First-principles data

| Formula | Case | Method | Remark | Result |
|---|---|---|---|---|
| SiH₂CH₃ on Si-terminated tetragonal MoSi₂(112) with 2.4 (CH₃)₃CN nm⁻² preadsorbed | in-plane cell area 1.65 nm² | rev-vdW-DF2 | - | minimum Si(ads)-Si(surf) bond distance 2.42 Å; adsorbate C–H bond length 1.10 Å; adsorbate C–Si bond length 1.90 Å; adsorbate Si–H bond length 1.49 Å |
| SiH2CH3 adsorbed on Ni-terminated δ-Ni2Si(100) (axes b < a < c) precovered with 13.4 Si per nm² | 1.05 nm² cell | rev-vdW-DF2 | the surface itself rearranges | minimum Si(ads)-Si(surf) bond distance 2.36 Å; adsorbate C–H bond length 1.10 Å; adsorbate C–Si bond length 1.89 Å; adsorbate Si–H bond length 1.50 Å |
| SiHI2 adsorbed on Si-terminated PtSi(011) (axes b < a < c) precovered with 3.8 CH3 per nm² | in-plane cell area 1.58 nm² | rev-vdW-DF2 | - | minimum Si(ads)-Si(surf) bond distance 2.35 Å; d_max(I-Si) within the adsorbate 2.52 Å; adsorbate Si–H bond length 1.49 Å |
| SiH3SiHSiH3 adsorbed on Ni/Si-terminated NiSi(111) precovered with 2.6 PF3 per nm² | 1.16 nm² cell | rev-vdW-DF2 | - | minimum Si(ads)-Si(surf) bond distance 2.33 Å; shortest Si–Ni bond length between adsorbate and surface 2.60 Å; shortest H–Ni bond length between adsorbate and surface 1.69 Å; d_max(Si-H) within the adsorbate 1.60 Å; r_max(Si–Si), adsorbate-internal bonds 2.36 Å |